First-principles data

r²SCAN+rVV10 run on C6H5IO in P212121 finished: I quadrupolar coupling constant CQ (absolute value) = 1781 MHz, highest I NQR frequency = 534 MHz
r²SCAN run on C1 La2 Sc1 Sn1 in No. 123 finished: Sc quadrupolar coupling constant CQ (absolute value) = 72.6 MHz, highest Sc NQR frequency = 15.5 MHz, Vzz(Sn) = -11.0 ×10²¹ V/m², asymmetry parameter of the electric field gradient at Sn = 0.00, Vzz(C) = 0.02 ×10²¹ V/m²